Calculated properties

formula, system, method, remark, C_Q(¹¹⁵In) [MHz], electric-field-gradient (EFG) asymmetry η
a-InGaZnO4 (cooling rate 270 K/ps), "In atom (with a share of the trapped electrons; neighbours O at 2.10, 2.20, 2.36 and 2.37 Å; nearest metal Ga at 2.64 Å; 2.53 Å from the defect) at interstitial H (charge -1; as a hydroxyl; nearest metals Zn at 2.4 Å, Zn at 2.4 Å, In at 2.5 Å, Ga at 2.6 Å and In at 2.6 Å)", LAK on r²SCAN geometries, "such values missed their lab check, which had only other elements; a learned potential made the glass; metals trap two of the electrons, and in HSE06 such forms are almost never as stable as charge +1", -393, 0.35